Simulation summary

Calculations on S substituting for Se (site 4 of 7) in NbW3Se7Te (P3m1) (1 in 21) with PET-OMat-S (machine-learned potential) (remark: doubtful: it includes the strain energy of another functional's geometry) yield a substitution energy of -0.37 eV.
Calculations on Pd3S2(10-11) surface (R32) (thickness t = 17.5 Å) with r²SCAN+SOC yield an electron work function of 4.89 eV.
With HSEsol, we obtain for the (110) surface of ZrTiPd2 (P4/mmm) (13.0 Å film) a mean density of states in a window of roughly ±0.2 eV centred on EF of 0.700 states/eV per atom.
With r2SCAN meta-GGA, we obtain for Au6MgCu7 (Amm2) a mass density of 13.51 g/cc, an average nearest-neighbor distance of 2.589 Å, a length of lattice vector a of 4.400 Å, a cell length b of 4.401 Å, a unit cell dimension c of 20.96 Å and an average distance from Mg to its 10 nearest neighbors of 2.705 Å.
With DFT-LDA, we obtain for Ti4Al3 (P6_3/m) a mean density of states in a window of roughly ±0.4 eV centred on EF of 0.794 states/eV per atom.
With DFT (PBEsol), we obtain for the point defect Si_Ge (q = 0) in GeSi5 (P-6m2) (silicon-rich, 48 atoms/cell) an E_f of 0.11 eV.
Calculations on Ba2VO4 (I4/mmm) with SevenNet-l3i5 (machine-learned potential) yield a cell volume per atom of 15.9 Å³ per atom.
With DFT-LDA, we obtain for the point defect Cl_S (site 1 of 3) in Ti3InS6 (P-3m1) (1 of 24 replaced) (remark: doubtful: it includes the strain energy of another functional's geometry) a substitution energy of -0.37 eV.